Formula & Symmetry & Method & Remark & Hole effective mass (harmonic mean over directions) [m_e] \\
\hline
Al1 Ga2 Lu1 Se6 & No. 146 & revPBE+D3(BJ) & doubtful: the gap is so narrow that the bands may be inverted & 0.930 \\